Compound & Symmetry & System & Functional & Result \\
\hline
C1 Hf2 N2 Ti2 & Imm2 & - & MACE-MPA-0 (machine-learned potential) & lowest ω_opt(Γ) (< 0 if imaginary) 118.5 cm⁻¹ \\
Hg2 Mn2 S3 Te1 & Pm & on the lattice of Pb2Mn2S3Te & DFT (PBEsol) & electronic density of states near the Fermi level (within about 0.2 eV) 0.062 states/eV per atom; largest atomic spin magnetic moment 3.876 μ_B \\